Simulation summary

Q: What does MS-B86bl give for intermetallic MgZr6Sn (space group P-6m2, #187)?
A: The atomic volume is 22.4 Å^3/atom.

Q: What does HSE06 give for the lanthanum indium selenide LaInSe2 (space group P21/m, #11)?
A: The calculated E_gap is 1.57 eV.

Task: estimate the optB88-vdW result for the calcium silver aluminum germanide CaAgAl4Ge2 (space group R-3m, #166).
Answer: density of states within about 0.2 eV of the Fermi energy 0.174 states/eV per atom

Task: estimate the r²SCAN result for intermetallic Rh3CuIn4 (space group P4/mmm, #123).
Answer: density of states within about 0.2 eV of the Fermi energy 0.371 states/eV per atom

Task: estimate the HSE06 result for intermetallic NbRu2Ti (space group Fm-3m, #225).
Answer: E_f -0.67 eV atom⁻¹

Q: What does PET-OMat-S (machine-learned potential) give for Ni4MnGe3 (space group Im-3m) (remark: not the ground state)?
A: The B0 is 142 GPa.

Q: What does PET-OMat-S (machine-learned potential) give for Hf2Sn (space group I4/mcm)?
A: The G_Hill is 55.95 GPa, the Hill Young's modulus EH is 143.3 GPa, the elastic tensor component C11 is 166.3 GPa, the elastic tensor component C12 is 76.58 GPa, the elastic tensor component C13 is 74.30 GPa and the elastic tensor component C33 is 202.7 GPa.

Q: What does rVV10 give for the tin mercury selenide SnHgSe2 (space group R3m, #160)?
A: The orientationally averaged effective hole mass (harmonic average) is 0.525 m0.